First-principles data

PbSe (P4/nmm); r2SCAN+rVV10; net spin moment: 0.00 μB per atom
Co(BF4)F3 (Cmm2); r2SCAN+U; calculated E_gap: 1.63 eV
KPd3Br7 (R3), gap: HSE06, wavelength: 589, thickness: 500; r2SCAN+rVV10 with independent particles and HSE06's gap, where absorption reaches 1 per μm (remark: by direct transitions alone, 0.10 eV above the indirect gap); optical absorption edge taken at α = 1 μm⁻¹: 2.15 eV
LiEu2N (P-3m1); r²SCAN; calculated E_gap: 0.00 eV
Li2BeTiO4 (I-42m); the learned potential PET-MAD, at its own relaxed structure and not DFT's; mean atomic volume of the MLFF-optimized structure: 9.56 Å3/atom; MLIP formation energy (MLIP-relaxed structures): -2.802 eV/atom; ΔE_MLIP vs. competing phases (all phases MLIP-relaxed): 113 meV atom⁻¹
CaCrO3 (Pnma); PBE; shear modulus: 93 GPa; Young's modulus (Y): 239 GPa
KClO4 (P41212); r²SCAN; E_f: -0.72 eV/atom [observed: KClO4 (orthorhombic, Pnma): formation enthalpy -433.3 kJ/mol, or -0.7485 eV/atom (298 K)]
BaBe(OH)4 (I4cm), compare: mixture; PBEsol; PBEsol equilibrium volume: 9.68 Å3/atom; PBEsol formation energy: -1.808 eV/atom
K3As7 (R3); HSE06, on r2SCAN's cells; rate of change of the HSE06 band gap with pressure: -26.4 meV per GPa
cubic rubidium hexafluorogermanate; PBE0; net spin moment: 0.00 μB per atom
Li2Cu2HfS4 (P-42m); PBE; E_f: -1.00 eV/atom
tetragonal palladium(II) fluoride; r²SCAN; net spin moment: 0.00 μB per atom
KBiO2 (C2/c); r²SCAN; D_calc: 6.08 g/cc; ΔE vs. competing phases: -51 meV atom⁻¹; atomisation energy per atom: 3.70 eV/atom
GdNi2Si2 (I4/mmm); r²SCAN; net spin moment: 0.00 μB per atom
CaCrMoO4 (Imma); r2SCAN+U; D_calc: 4.74 g/cc; ΔE vs. competing phases: 38 meV atom⁻¹
LiRh4As2 (R-3m); r2SCAN+rVV10; D_calc: 9.86 g/cc; ΔE vs. competing phases: -13 meV atom⁻¹; atomisation energy per atom: 4.99 eV/atom; DOS at the Fermi level: 0.21 per eV per atom